PBE gives a substitutional Co impurity at the Ni site in fluorite-type nickel disilicide (1/8 substitution) a ΔE<sub>sub</sub> of -0.63 eV.

r2SCAN predicts that the (0 1 0) surface of tantalum niobium phosphide TaNbP<sub>2</sub> (#7) (d<sub>slab</sub> = 4.7 Å) has an average nearest-neighbor distance ⟨d<sub>NN</sub>⟩ of 2.481 angstrom, a film thickness (nucleus to nucleus) of 3.816 angstrom and a shortest interatomic distance d<sub>min</sub> of 2.448 angstrom.